* reaction HF + Si(NH$_{2}$)(OSiH$_{3}$)$_{3}$ → SiF(NH$_{2}$)(OSiH$_{3}$)$_{2}$ + SiH$_{3}$(OH) in aqueous solution, undissociated molecules at 1 mol/L in pure water, no explicit solvent: LC-ωPBE-D3(BJ)/SMD//B3LYP-D4 (remark: checked against only a few measurements; the continuum hydrates HF too weakly) ΔG of reaction (25 °C) -28.5 kJ mol⁻¹
* additional F atom in a-Ti$_{37}$Al$_{27}$C$_{36}$, in one cell, at the most stable site, with nearby atoms Al 1.82, Ti 2.12, Ti 2.16 Å away, without zero-point energy: PBEsol on rescaled r2SCAN geometries (remark: not checked against measurements; a cell of the glass isn't fully settled; a learned potential made the glass) lowest site solution energy per atom referenced to gaseous F$_{2}$ -3.96 eV
* Fe single atom on free-standing graphene with a V_C defect whose 3 nearest-neighbour atoms are substituted by N: rev-vdW-DF2 on r2SCAN+rVV10 geometries (remark: not checked against measurements; leaving the opening costs more) out-of-plane migration barrier through the layer from the landing site 1.63 eV
* InGaZnO$_{4}$ (amorphous), Zn atom (neighbours O at 1.90, 1.94, 2.10 and 2.17 Å; nearest metal Zn at 2.65 Å; 2.21 Å from the defect) at an O vacancy (charge +1; the missing O was bonded to 1 In, 1 Ga and 2 Zn; nearest metals Ga at 1.9 Å, Zn at 2.2 Å, Zn at 2.3 Å, In at 2.5 Å and Zn at 3.3 Å): r2SCAN (remark: a learned potential made the glass; it may ionize in a larger cell; this form is never the stable one in HSE06) s-orbital spin population in the atom's PAW sphere 0.004 electrons, on-site p spin magnetisation within the PAW radius 0.004 electrons, l = 2 spin population in the atom's PAW augmentation sphere 0.009 electrons
* OH/CoSi$_{2}$(111) (Si termination, SiCl precoverage 5.4 nm⁻²), 1.12 nm² cell: optB88-vdW//rev-vdW-DF2 (remark: the same calculation in rev-vdW-DF2 missed its lab check on clean surfaces) energy of formation from H$_{2}$O(g) and H$_{2}$(g) -0.85 eV, change in adsorption energy relative to the clean surface (positive = weaker binding) -0.09 eV
* a-InGaZnO (In:Ga:Zn = 4:2:3), O atom (bonded to 3 In and 1 Zn; 2.88 Å from the defect) at an O vacancy holding one H (charge +1; as H on metal; the missing O was bonded to 1 In, 1 Ga and 2 Zn; nearest metals Zn at 1.8 Å, Zn at 2.1 Å, In at 2.5 Å, Ga at 2.9 Å and Zn at 3.4 Å): HSE06 on r2SCAN geometries (remark: such values missed their lab check; a learned potential made the glass; the sign means little, as η is near 1) ¹⁷O quadrupole coupling constant (C_Q) -2.47 MHz
* amorphous In-Ga oxide (In:Ga = 3:1), In atom (bonded to 4 O and 1 H; to 5 O without the defect; 1.86 Å from the defect) at an O vacancy holding one H (charge +1; as H on metal; the missing O was bonded to 1 In and 2 Ga; nearest metals Ga at 2.1 Å, In at 2.3 Å, Ga at 2.7 Å, Ga at 3.3 Å and In at 3.5 Å): r2SCAN (remark: not checked against measurements; a learned potential made the glass; without the cell's charged background, about 0.2 eV higher per unit of positive charge; with the core hole its sign may differ) initial-state indium 1s core-electron binding energy minus its mean value in the film without defects 0.30 eV, initial-state contribution to the In 1s binding energy shift, referenced to the same atom with no defect present 0.56 eV
* reaction Ir(CH$_{2}$CHCH)* → Ir* + CH$_{2}$CHCH* on Al/Ir-terminated IrAl(110): optB88-vdW//rev-vdW-DF2 (remark: this method puts whole depositions too far uphill) ΔE$_{r}$ (each adsorbed species calculated separately) 0.86 eV
* an isolated pair of neutral V and Te atoms, lowest electronic state found, head-on collision, by centre-of-mass energy: scalar-relativistic PBE0 (remark: not checked against measurements) distance of closest approach at 1000 eV 0.612 Å, distance of closest approach at 3000 eV 0.4304 Å
* substrate-free 1L 2H-WS$_{2}$ with one Sc adatom: HSE06 (remark: such values missed their lab check) double donor level (2+/+) above E$_{v}$ 0.44 eV, double donor level (2+/+) below E$_{c}$ 1.92 eV, absolute (+2/+1) transition level (vacuum level = 0) -5.67 eV, donor level (+/0) above E$_{v}$ 1.72 eV, donor level (+/0) below E$_{c}$ 0.64 eV, absolute (+1/0) transition level (vacuum level = 0) -4.39 eV
* a-TiO$_{2}$ (4.1 OH/nm²), bis(tert-butylimido)bis(dimethylamido)molybdenum adsorbed, 1.46 nm² cell: transition-state theory on HSE06-D3(BJ)//r2SCAN+rVV10 (remark: not checked against measurements; one patch of a glass that a learned potential made) molecular desorption activation energy from the local Arrhenius slope at 250 °C 1.64 eV, base-10 logarithm of the rate constant for desorption of the intact molecule in s⁻¹ at 150 °C 5.0, base-10 logarithm of the rate constant for desorption of the intact molecule in s⁻¹ at 250 °C 8.7, base-10 logarithm of the rate constant for desorption of the intact molecule in s⁻¹ at 350 °C 11.2, base-10 logarithm of the rate constant for desorption of the intact molecule in s⁻¹ at 450 °C 13.0
* aqueous cleavage of the Si-O bond of Si(OH)2-O in the ring Si(OH)2O(SiH2O)4 (a cluster model of SiO2) by HF with H3O⁺, 3 further explicit waters, etchant at 1 mol/L, its parts already together, associative path: ωB97M-V/C-PCM//B3LYP-D4 (remark: this method missed its lab check) free energy of the pre-reaction complex with respect to the isolated reactants at 25 °C 24.0 kJ mol⁻¹, activation free energy ΔG‡ from the isolated reactants to TS1 at 25 °C (H transfer with formation of the Si-F bond) 76.7 kJ mol⁻¹, free-energy difference at 25 °C (first intermediate, an adduct, minus separated reactants) 50.1 kJ mol⁻¹, relative Gibbs energy of TS2 (hydrogen transfer, 25 °C, separated reactants as zero) 60.8 kJ mol⁻¹, free energy of intermediate 2 (an adduct) with respect to the isolated reactants at 25 °C 24.5 kJ mol⁻¹, free energy at 25 °C of the third activated complex (2 hydrogen transfers) with the separated reactants taken as zero 40.8 kJ mol⁻¹
* gas-phase dissociation Hf(SiH3)(OMe)3 → Hf(OMe)3 + SiH3: r2SCAN-D4//ωB97X-D3(BJ) (remark: not checked against measurements) BDE at 0 K 2.72 eV
* N$_{2}$_i molecule in a-In-Ga-Zn-O at an In:Ga:Zn atomic ratio of 5:1:6, Fermi level at the conduction band minimum, against N2 gas: HISS (remark: a learned potential made the glass; not checked against measurements; without dispersion) formation energy SD over void-adjacent sites (net charge 0) 0.29 eV
* clean Ru(0001) vs. amorphous SiO$_{2}$ with 4.1 OH/nm², initial uptake of tricarbonyl(trimethylenemethane)ruthenium after the inhibitor benzaldehyde (100 Pa; a layer with a one-molecule gap in each cell wherever it stays), precursor at 10 Pa: transition-state theory on optB88-vdW//r2SCAN+rVV10 (no better than guessing on published processes) (remark: r2SCAN+rVV10 missed its lab check on sticking probabilities; first steps on ideal surfaces, not a film's selectivity; one patch of a glass that a learned potential made; the reference surface relaxed to a lower form; the slab has a lower form; this approach missed its lab check on selectivity; uptake on Ru(0001) may be too high) lg of the substrate-to-substrate uptake rate ratio, Ru(0001) divided by SiO$_{2}$, T = 150 °C 1.4
* polar orthorhombic (Pca21) HfO2 with Sc on 6.25% of the cation sites and F on 3.12% of the anion sites, stress-free, one quasi-random Hf30Sc2O62F2 cell, uniform polarization reversal through the tetragonal structure: r2SCAN+rVV10 average displacement of the anions with respect to the cations 0.565 Å, average dynamical charge per anion along the switching path -1.88 e
* gas-phase dissociative electron attachment e⁻ + SiMe2Cl → SiMeCl⁻ + CH3: ωB97M-V//ωB97X-D3(BJ) (remark: not checked against measurements) thermodynamic energy threshold E$_{thr}$ at 0 K 1.56 eV
* Mo(110) with half a monolayer of O adsorbed at three-fold hollows in a (2×1) pattern, surface Mo atom (bonded to O and 10 Mo, and to Cl of the adsorbate; 1.1 Å below the adsorbate-free surface's top heavy atom; one of 2 alike) beside reacted SiCl4 (split into Cl3Si (on O) and Cl (on Mo)), coverage 0.89 per nm²: RPBE ΔSCF on r2SCAN+rVV10 geometries (remark: its lab check passed, but had no case like this; other products may be lower) Mo 3d5/2 binding energy (referenced to the Fermi level, calibrated to one measured line) 228.06 eV, molybdenum 3d5/2 core-electron binding energy shift (ΔCEBE) from the same level in the substrate 0.16 eV
* unmodified Cu$_{2}$O (111) surface, ordered monolayer of the thiol C7H8S (R-SH → RS* + H*, R = benzyl, H* on a surface anion), 3.23 molecules per nm², 1 per cell: optB88-vdW on rev-vdW-DF2 geometries (remark: this kind of calculation missed its lab check; such changes were mostly too negative; a non-stoichiometric surface may be more stable; includes a rearrangement of the surface) work function shift relative to the uncoated surface, from the vacuum potential step in the absence of band bending -1.25 eV
* hexagonal boron nitride, Na in an interstitial position (Na$_{\mathrm{i}}$): r2SCAN+rVV10 (remark: this charge state isn't settled) distance between Na and its nearest neighbor N in the 0 charge state 2.30 Å
* Si0.5Ge0.5(100)-(2×1), with one H on each dimer atom, etch step (*Ge)2(*GeH)SiH + HF(g) → (*Ge)2SiHF + *GeH2 (HF breaking the Si-Ge dimer bond), at a site where one Si atom starts bonded to H at 1.49, Ge at 2.38, Ge at 2.39, Ge at 2.44 Å, 1.22 nm² cell: RPBE//r2SCAN+rVV10 (remark: r2SCAN+rVV10 missed its lab check on barriers; one random arrangement of the alloy) activation energy E$_{a}$, referenced to the adsorbed state 1.40 eV, relative energy of the transition state, with the separated reactants as zero 1.44 eV, reverse barrier 2.10 eV, highest overall barrier between any state and a later state on the energy profile 1.44 eV
* orthorhombic HZO (HfZrO$_{4}$) (space group Cmmm), Au on the Hf site (Au$_{\mathrm{Hf}}$): DD-RSH-CAM (remark: spin-orbit coupling matters here, and is left out; less sure for a partly filled d or f shell) transition level (+/-) above E$_{v}$ 2.25 eV, transition level (+/-) below E$_{c}$ 4.20 eV, double acceptor level (-/2-) above E$_{v}$ 3.20 eV, double acceptor level (-/2-) below E$_{c}$ 3.25 eV, triple acceptor level (2-/3-) above E$_{v}$ 4.10 eV, triple acceptor level (2-/3-) below E$_{c}$ 2.35 eV
* adsorbed N$_{2}$H$_{4}$ on clean Pnma NiSi(010), with b the shortest cell edge, coverage 0.89 per nm², intact: rev-vdW-DF2 (remark: not checked against measurements; the thin slab distorts; the surface is metastable, as it has a lower form; at best metastable, as a reacted form is lower in r2SCAN+rVV10) energy of adsorption, negative when adsorption is favorable -1.39 eV
* C on O's site with added H near the interface of amorphous SiO2 on amorphous InGaZnO4 (model 2), 1.7 Å into the amorphous SiO2 from interface 1: TASK (remark: one site in one model; the same calculation in HSE06 missed its lab check) (+1/0) charge transition level above the VBM of amorphous InGaZnO$_{4}$ 1.85 eV
* non-crystalline HfO$_{2}$ layer over a non-crystalline Al$_{2}$O$_{3}$ underlayer, Al atom (bonded to 4 O at 1.75 to 1.80 Å; 1.6 Å from the defect's centre; 0.9 Å into the amorphous Al2O3 from the interface) at an O vacancy (charge +2; 1.0 Å into the amorphous Al2O3 from the interface) in a stack: r2SCAN ΔSCF on HSE06 geometries (remark: atoms' shifts narrowly missed their lab check; one small model of the interface; includes a wider rearrangement of the stack; the frozen core made Al's shifts 12% off in test molecules) Al 2p BE shift (reference: mean peak position inside the amorphous Al$_{2}$O$_{3}$, defect absent) 0.52 eV
* Mo(110)/amorphous Al$_{2}$O$_{3}$/Mo(110) structure with its oxygen content raised by 6.2 atoms per nm², interface 1: PBEsol (remark: one small model of the interface; the same calculation in HSE06 failed its lab check on electron barriers) hole barrier Φ$_{h}$ (E$_{F}$ to oxide VBM) 2.60 eV
* isolated neutral Be–W diatomic system, lowest electronic state found, relative to the separate atoms: scalar-relativistic MP2 (remark: not checked against measurements; lacks spin-orbit coupling, which matters here) energy relative to the separated atoms at R = 0.7 Å 157.2 eV, energy relative to the separated atoms at R = 0.8 Å 94.97 eV, energy relative to the separated atoms at R = 0.9 Å 57.86 eV, energy relative to the separated atoms at R = 1 Å 35.76 eV, energy relative to the separated atoms at R = 1.1 Å 22.74 eV, energy relative to the separated atoms at R = 1.2 Å 15.10 eV
* β-Si$_{3}$N$_{4}$(0001) surface with 6.0 NH$_{2}$ and 6.0 NH groups per nm², surface N atom (bonded to 2 H and Si, and to Zr of the adsorbate; 0.1 Å above the adsorbate-free surface's top heavy atom) beside the adsorbed product of the step N-Zr(NMe2)3* + NH3 → N-Zr(NH2)(NMe2)2* + HNMe2 (earlier: Zr(NMe2)4 binds at N-H and loses NMe2 as HNMe2), coverage 0.67 per nm²: r2SCAN ΔSCF on r2SCAN+rVV10 geometries (remark: its lab check passed, but had no case like this; the product may have lower forms) BE(N 1s) relative to E$_{vac}$ of the surface prior to adsorption (single-line experimental calibration) 402.56 eV, nitrogen 1s core-electron binding energy shift (ΔCEBE) from the same level in the substrate 2.14 eV, N 1s core-level shift excluding final-state screening, relative to the same line of the substrate 1.40 eV, final-state relaxation term in BE(N 1s) − BE(substrate N 1s) 0.74 eV
* the aqueous oxidation of the Si-H bond of Si(SiH3)(OH)2-H (a cluster model of silicon) by peracetic acid, 3 further explicit waters, etchant at 1 mol/L, multistep oxidation: ωB97M-V/SMD//B3LYP-D4 (remark: this method missed its lab check) Gibbs energy of activation at 25 °C taken as the largest increase from the reactants or any preceding minimum 103.1 kJ mol⁻¹, log10 of the per-bond transition state theory rate in s⁻¹ at 25 °C in 1 M etchant -5.3, log_10 of the per-bond second-order Eyring rate constant (M⁻¹ s⁻¹) at 25 °C in the dilute limit -5.3
* Ru(0001)-(1×1)-H with H in all fcc hollows, N atom (in C11H24HfN3, which has no bond to the surface; bonded to H, 2 C and Hf) of reacted HfCp(NMe2)3 (turned into C11H24HfN3 (with H from the slab, with no bond to the surface)), coverage 0.99 per nm²: PBEsol ΔSCF on r2SCAN+rVV10 geometries (remark: its lab check passed, but had no case like this; other products may be lower; the hole is probably overscreened in this small cell; a charge-transfer final state, so the main line may lie higher) N 1s binding energy (referenced to the Fermi level, calibrated to one measured line) 400.84 eV
* orthorhombic LuPtAl (space group Pnma), r2SCAN structure, axes b < a < c: r2SCAN + Boltzmann transport with a constant mean free path (remark: not checked against measurements) [ρ(B) − ρ(0)]/ρ(0) (orbital, B ⊥ J, mean of three axes, Bλ = 100 T nm) 1.8 %, [ρ(B) − ρ(0)]/ρ(0) (orbital, B ⊥ J, mean of three axes, Bλ = 1000 T nm) 41 %, three-axis-averaged longitudinal orbital magnetoresistance at Bλ = 100 T·nm 0.62 %, three-axis-averaged longitudinal orbital magnetoresistance at Bλ = 1000 T·nm 9.8 %
* gas-phase CuCl⁺ production via e⁻ + CuCl(NH$_{2}$) → CuCl⁺ + NH$_{2}$ + 2e⁻: B2GP-PLYP-D3(BJ)//ωB97X-D3(BJ) (remark: not checked against measurements; the double hybrid and the other functionals disagree) thermodynamic energy threshold E$_{thr}$ at 0 K 11.62 eV